Computed values

Si(001)-2×1 surface without adsorbates, band of the rock of SiH3 bonded to C (the higher in wavenumber of 2 such; 2 modes per cell) at the reacting site after the step SiH4(g) → SiH3* + H* (at the two atoms of one dimer (bare Si and bare C)), 2.4 nm² surface cell / DFT-PBEsol (remark: the product may have lower forms) / harmonic freq. (intensity-weighted avg.): 683 cm^-1